Within HSE06, Sr substituting for Ba (site 2 of 4) in Ba7Al13 (P-3m1) (1 in 14) is found to have a substitutional energy of -0.01 eV.

Gallium replacing gold in AuO2Pd (P6_3/mmc) (1-in-8 replacement) was studied in r2SCAN+SOC, where its substitutional energy equals -1.11 eV.

Chlorine replacing sulfur in SSe3SnTa (P3m1) (1-in-4 replacement) was studied in r2SCAN+D3(BJ), where its substitutional energy equals -0.68 eV.

Tungsten replacing titanium in InPt9Ti2 (P4/mmm) (1-in-4 replacement) was studied in r2SCAN, where its substitutional energy equals 3.10 eV.